[harmonic transition-state theory on optB88-vdW//rev-vdW-DF2] the reaction CH2N* → HCN* + H* on Si-terminated NbSi2(10-12) (remark: the same calculation in rev-vdW-DF2 missed its lab check on barriers; the surface itself rearranges): log10 of the forward rate constant in s⁻¹ (200 °C) = -0.3, log10 of the forward rate constant in s⁻¹ (300 °C) = 2.1, log10 of the forward rate constant in s⁻¹ (400 °C) = 3.7
[r2SCAN] O segregated at the Σ5 (310)[001] symmetric tilt grain boundary in bcc Mo, 0.78 nm² per solute atom (remark: only its sign was checked against measurements): Rice-Wang change in the work of separation per solute atom (negative if embrittling) (solute at its most stable site on either fracture surface) = -2.14 eV, change in the work of separation per area (solute at its most stable site on either fracture surface) = -0.44 J/m²